Calculated properties

According to rev-vdW-DF2, an ordered monolayer of the phosphonic acid C6H6F9O3P (R-PO(OH)2 → RPO3H* + ½ H2, R = 1H,1H,2H,2H-perfluorohexyl) on uncoated RuAl(110) substrate (Γ = 3.19 molecules nm⁻², 2/cell) (remark: this kind of calculation missed its lab check; r2SCAN+rVV10's magnetism here may be an artefact) has a monolayer thickness (from the uncoated surface's top atom to the molecules', not counting H) of 9.8 Å.